Simulation summary

According to r2SCAN+rVV10, the reaction TiCl4 → TiCl3* + Cl* (dissociative adsorption) on bare InAs(110) (1.57 nm² cell) has a Bader partial charge of the reacting indium atom at the transition state of 1.00 e, a Bader partial charge of the reacting arsenic atom at the transition state of -0.92 e, a Bader partial charge of the reacting titanium atom at the transition state of 1.89 e and a Bader partial charge of the reacting chlorine atom at the transition state of -0.65 e.